Simulation summary

WC gives monoclinic CsK2TlCl4 in P2/m a calculated band-gap energy of 4.02 eV.

PET-OMAD-S (machine-learned potential) gives Mo2Au in I4/mmm (at 20 GPa) a volume per atom of 14.7 Å^3/atom.

PBEsol predicts that orthorhombic Cu6MgGe in Amm2 has a volume per atom of 12.4 Å^3/atom.

r2SCAN predicts that a sheet of CrOCl (-0.5% uniaxial strain in its plane, at right angles to a shortest lattice vector) has an in-plane transverse strain of 0.079 %.

HSE06 gives rhombohedral Cu4ZnGa3 in R-3m a calculated band-gap energy of 0.00 eV.

PBEsol predicts that tetragonal Ba2MgS2Br2 in I4/mmm (biaxially strained by +2.4% in the (001) plane) has a volume per atom of 29.4 Å^3/atom.

HSEsol predicts that trigonal NiCo2Pd in P3m1 has a net magnetic moment μ of 1.20 Bohr magnetons per atom.

mBEEF gives monoclinic FrAgCu2S2 in C2/c (ordered P-1 structure) (remark: doubtful) a m_e* of 0.52 m0.

MACE-MPA-0 (machine-learned potential) predicts that tetragonal Hf4ZrBN4 in I4/m has a ΔE_f of -1.63 eV per atom.

HSE06+D3 gives orthorhombic AlSF in Amm2 a calculated band-gap energy of 4.00 eV.

PBEsol gives Li2CuIn in F-43m (remark: without LO-TO splitting) a highest optical phonon frequency at Γ of 398 cm⁻¹.

HSE06 gives trigonal Cs6OSe2 in P-3m1 (under 1.5 GPa pressure) an a-axis lattice constant of 7.874 Å, a c of 6.078 Å, a density ρ of 4.943 g cm⁻³, an avg. NN distance r_NN of 2.979 Å, a shortest Cs–neighbor distance in the first coordination shell of 2.795 Å and a largest Cs–ligand distance in the first coordination shell of 2.795 Å.

HSE06 gives K2SrTa2O7 in I4/mmm (-2% uniaxial strain along [110]) an avg. transverse strain ε_T of 0.594 %.

HSE06 gives tetragonal NbCoSe2 in P-4m2 (biaxially strained by +3.6% in the (001) plane, cell otherwise fixed) an electronic DOS in a window of about ±0.2 eV centered on the Fermi energy of 0.357 states/eV per atom, a spin polarization near the Fermi level of 24.02 % and a maximum local spin moment of 1.909 μ_B.

SG4 gives zinc-blende InSb in F-43m (-1.6% biaxial strain in the (110) plane) an E_strained − E_unstrained of 4.372 meV atom⁻¹ and a mean in-plane stress σ_∥ (positive = tensile) of -1.292 GPa.

PBEsol gives monoclinic IrNiCu2 in C2/m (biaxially strained by -1% in the (100) plane) an electronic DOS in a window of about ±0.2 eV centered on the Fermi energy of 0.959 states/eV per atom, a mean Fermi velocity ⟨v_F⟩ of 2.899 10⁵ m/s, an E_strained − E_unstrained of 3.631 meV atom⁻¹ and a mean in-plane stress σ_∥ (positive = tensile) of -5.155 GPa.